Simulation summary

1. Al(N(CH3)2)(CH3)2 adsorbed on Mo(110): rev-vdW-DF2 (remark: some starts fell apart, so it may be short-lived) change in zero-point energy upon adsorption -0.02 eV, total net Bader charge summed over the adsorbate atoms -0.24 e, Δφ on adsorption at 1.12 nm² per adsorbate -0.69 eV, ω_max of the adsorbate (harmonic) 3017 cm^-1
2. CH3C(CH2)NC(CH3)NCCH2 adsorbed on Ni-terminated δ-Ni2Si(100) (axes b < a < c): rev-vdW-DF2 change in zero-point energy upon adsorption 0.06 eV, total net Bader charge summed over the adsorbate atoms -1.06 e, Δφ on adsorption at 1.05 nm² per adsorbate -1.13 eV, ω_max of the adsorbate (harmonic) 3118 cm^-1
3. AlH(CH3)Cl adsorbed on Al/Co-terminated CoAl(110): rev-vdW-DF2 (remark: some starts fell apart, so it may be short-lived) change in zero-point energy upon adsorption 0.02 eV, total net Bader charge summed over the adsorbate atoms 0.08 e, Δφ on adsorption at 0.91 nm² per adsorbate 0.10 eV, ω_max of the adsorbate (harmonic) 3008 cm^-1
4. AlBr₂I/γ-TiAl(110) (Al-terminated): rev-vdW-DF2 change in zero-point energy upon adsorption 0 eV, total net Bader charge summed over the adsorbate atoms -1.28 e, Δφ on adsorption at 1.37 nm² per adsorbate 0.43 eV, ω_max of the adsorbate (harmonic) 292 cm^-1